ωB97M-V//PBE0-D3(BJ) run on the gas-phase reaction InMe(OMe)2 → InMe(OMe) + OMe (remark: not checked against measurements) finished: bond dissociation enthalpy at 298 K = 298.9 kJ/mol, Gibbs energy of reaction at 298 K and 1 bar = 249 kJ/mol, Gibbs energy of reaction at 500 K and 1 bar = 214 kJ/mol, Gibbs energy of reaction at 700 K and 1 bar = 179 kJ/mol